With PBE+U, we obtain for Ca2MnF6 (Cmce) an E_form of -3.65 eV per atom.

With PBEsol, we obtain for Ba₂RuTaO₆ (No. 225) (remark: doubtful: it includes the strain energy of another functional's geometry) an E_form of -2.53 eV per atom.